We ran r2SCAN on ordered Zr$_{0.5}$Ti$_{0.5}$B$_2$ [P6/mmm] and found that its formation energy from the elements is -1.07 eV per atom.

We ran PBE on CsBrF$_6$ [R$\bar{3}$m] and found that its formation energy from the elements is -1.54 eV per atom.